{"formula": "α-aluminum(III) oxide", "sg": "R-3c", "case": "Zn–Y defect pair (Zn_Al–Y_Al), charge +2, spin 3/2, about C1 symmetry, nucleus: O with 3 Al at 1.91 to 2.13 Å, with the most spin", "xc": "r2SCAN on HSE06 geometries", "remark": "the ground state is unsure", "¹⁷O quadrupole coupling constant [MHz]": -9.67, "net spin within the atom's Voronoi cell [electrons]": 0.616}
{"formula": "baddeleyite (zirconium(IV) oxide)", "case": "F–Nb defect pair (Fᵢ–Nb_Zr), charge -2, spin 1, about C1 symmetry, nucleus: O with 2 Zr at 2.04 to 2.10 Å, 1 Nb at 2.18 Å and 1 F at 2.30 Å, 2.18 Å from the atom with the most spin", "xc": "r2SCAN on HSE06 geometries", "¹⁷O quadrupole coupling constant [MHz]": 2.67, "net spin within the atom's Voronoi cell [electrons]": 0.043}
{"formula": "ordered Hf₀.₅Zr₀.₅O₂", "sg": "Pc", "case": "Rh substitutional on Hf, polar orthorhombic phase, Hf and Zr in alternate (001) planes, charge 0, spin 1/2, about C1 symmetry, nucleus: O with 1 Hf at 2.02 Å and 2 Zr at 2.02 to 2.13 Å, 2.81 Å from the atom with the most spin", "xc": "DD-PBE0 on HSE06 geometries", "remark": "the sign means little, as η is near 1", "¹⁷O quadrupole coupling constant [MHz]": 0.75}
{"formula": "magnesium monoxide (MgO)", "case": "N–Ga defect pair (N_O–Ga_Mg), charge -1, spin 1/2, about C4v symmetry, nucleus: O with 6 Mg at 2.08 to 2.14 Å, 4.91 Å from the atom with the most spin, mean of 4 alike", "xc": "r2SCAN on HSE06 geometries", "remark": "this charge is never the stable one", "¹⁷O quadrupole coupling constant [MHz]": 0.36, "net spin within the atom's Voronoi cell [electrons]": 0.002}
{"formula": "HfO2", "sg": "Pca21", "case": "Ti on Hf's site next to interstitial H, charge 0, spin 1/2, about C1 symmetry, nucleus: O with 1 Ti at 2.08 Å and 3 Hf at 2.12 to 2.22 Å, 2.08 Å from the atom with the most spin", "xc": "r2SCAN on HSE06 geometries", "remark": "the electron may be partly the host's own", "¹⁷O quadrupole coupling constant [MHz]": -1.03, "net spin within the atom's Voronoi cell [electrons]": 0.017}
{"formula": "α-quartz silicon(IV) oxide", "case": "Li–Mg defect pair (Liᵢ–Mg_Si), charge +1, spin 1, about C2 symmetry, nucleus: O with 2 Si at 1.59 to 1.64 Å, 2.52 Å from the atom with the most spin, mean of 2 alike", "xc": "r2SCAN on HSE06 geometries", "remark": "the ground state is unsure", "¹⁷O quadrupole coupling constant [MHz]": -4.75, "net spin within the atom's Voronoi cell [electrons]": 0.065}
{"formula": "zirconium(IV) silicate (ZrSiO₄)", "sg": "I4₁/amd", "case": "P–N defect pair (P_Si–N_O), charge +1, spin 1/2, about Cs symmetry, nucleus: O with 1 P at 1.54 Å and 2 Zr at 2.24 to 2.37 Å, 2.65 Å from the atom with the most spin, mean of 2 alike", "xc": "r2SCAN on HSE06 geometries", "¹⁷O quadrupole coupling constant [MHz]": -5.10, "net spin within the atom's Voronoi cell [electrons]": 0.032}
{"formula": "zinc monoxide (ZnO)", "case": "Rh substitutional on Zn, charge 0, spin 3/2, about C3v symmetry, nucleus: O with 4 Zn at 1.97 to 1.99 Å, 3.21 Å from the atom with the most spin", "xc": "r2SCAN on HSE06 geometries", "¹⁷O quadrupole coupling constant [MHz]": 0.16, "net spin within the atom's Voronoi cell [electrons]": 0.009}
{"formula": "rutile TiO2", "sg": "P42/mnm", "case": "Al on Ti's site next to F on O's site, charge +1, spin 1/2, about C1 symmetry, nucleus: O with 3 Ti at 1.93 to 1.98 Å, 2.74 Å from the atom with the most spin, mean of 2 alike", "xc": "r2SCAN on HSE06 geometries", "¹⁷O quadrupole coupling constant [MHz]": 1.25, "net spin within the atom's Voronoi cell [electrons]": 0.024}
{"formula": "hafnium(IV) silicate (HfSiO₄)", "sg": "I4₁/amd", "case": "H–Al defect pair (Hᵢ–Al_Si), charge -1, spin 1/2, about C1 symmetry, nucleus: O with 1 Si at 1.64 Å and 2 Hf at 2.15 to 2.19 Å, 2.1 Å from the atom with the most spin", "xc": "r2SCAN on HSE06 geometries", "remark": "this charge is never the stable one", "¹⁷O quadrupole coupling constant [MHz]": -2.69, "net spin within the atom's Voronoi cell [electrons]": 0.051}